First-principles data

Compound; Case; Functional; Remark; Decadic logarithm of the uptake rate ratio r(W(110))/r(Si3N4) at 150 °C
bare W(110) versus amorphous Si3N4 with 4.3 NH2 and 4.3 NH per nm²; "initial uptake of tetrakis(dimethylamido)hafnium after the inhibitor butyl(dimethylamino)dimethylsilane (100 Pa; a layer with a one-molecule gap in each cell wherever it stays), p_precursor = 10 Pa"; transition-state theory on optB88-vdW//r2SCAN+rVV10 (no better than guessing on published processes); "r2SCAN+rVV10 missed its lab check on sticking probabilities; first steps on ideal surfaces, not a film's selectivity; one patch of a glass that a learned potential made; the slab has a lower form; this approach missed its lab check on selectivity; uptake on W(110) is rough"; -4.5